1. R-3m Bi3Se4(0001)/P63mc ZnS(10-10) [4H polytype] junction, fit 3: r²SCAN+rVV10 (remark: this method failed a lab check: work of separation) work of separation per unit area 0.364 J/m^2
2. Pbcn Mo2C(111)/Fm-3m Ni(100) junction: r²SCAN+rVV10 work of separation per unit area 4.64 J/m^2, shortest interatomic distance across the interface 2.01 Å, contact potential difference Φ(Mo2C) − Φ(Ni) -0.879 eV
3. Im-3m Nb(110)/P63mc MgTe(10-10) junction: r²SCAN+rVV10 (remark: this method failed a lab check: work of separation) work of separation per unit area 1.41 J/m^2
4. P-421c Pd4Se(001)/I41/a CaWO4(001) junction: r²SCAN+rVV10 shortest interatomic distance across the interface 2.16 Å, interfacial dipole 0.605 eV
5. P4/nmm ZrSiS(001)/P63/mmc BN(0001) junction: r²SCAN+rVV10 (remark: this method failed a lab check: work of separation) work of separation per unit area 0.338 J/m^2
6. Ca3Hg2 [P4/mbm], (221) surface: DFT (r2SCAN) electron work function 2.95 eV
7. Fm-3m SrF2(111)/Pm-3m BaSnO3(100) junction, fit 3: r²SCAN+rVV10 work of separation per unit area 0.747 J/m^2, shortest interatomic distance across the interface 2.10 Å, interfacial dipole -0.291 eV
8. Fm-3m Pt(100)/Immm V3B4(001) junction, fit 3: r²SCAN+rVV10 work of separation per unit area 5.47 J/m^2, shortest interatomic distance across the interface 2.30 Å, contact potential difference Φ(Pt) − Φ(V3B4) 1.71 eV